Computed values

Li₄SrO (P4/nmm, No. 129), (110) face by r2SCAN meta-GGA (remark: on (110), N next to Sr, H to O and Sr) => dissociation barrier of adsorbed NH₃ (r2SCAN) 0.59 eV, transition-state energy ETS for dissociative adsorption of NH₃ (r²SCAN) -0.04 eV